Computed values

Crystal, Symmetry, Theory, Result
La3InTe6, Cmc2_1, r2SCAN + SOC, valence-band spin splitting 0.00 meV; SOC-induced conduction-band spin splitting 3 meV
Y(SeO4)Cl, C2/m, r2SCAN + SOC, valence-band spin splitting 0.00 meV; spin-splitting parameter α of the valence band 0.00 eV Å; SOC-induced conduction-band spin splitting 0.00 meV; spin-splitting coefficient αCB 0.00 eV Å